DFT results

antipolar orthorhombic (Pbca) HfO2 with N on 9.38% of the anion sites and compensating vacancies on 4.69% of the O sites, stress-free, Hf32O55N6 cell by HSE06 on r²SCAN+rVV10 geometries (remark: not checked against measurements) -> ΔE_HOMO relative to the polar Pca2_1 phase, aligned at the anions -0.03 eV, ΔEC relative to the polar Pca21 phase (aligned at the anions) 0.04 eV